Crystal; Case; Method; Remark; ¹¹⁵In quadrupolar coupling constant C_Q [MHz]
am-InGaZnO₄; "In atom (bonded to 5 O; 3.02 Å from the defect) at an O vacancy holding one H (charge -1; as H on metal; the missing O was bonded to 1 In, 1 Ga and 2 Zn; nearest metals Zn at 1.9 Å, Zn at 2.1 Å, In at 2.7 Å, Ga at 2.7 Å and Zn at 3.1 Å)"; LAK on r2SCAN geometries; "such values missed their lab check, which had only other elements; a learned potential made the glass; metals trap two of the electrons, and in HSE06 such forms are almost never as stable as charge +1"; 234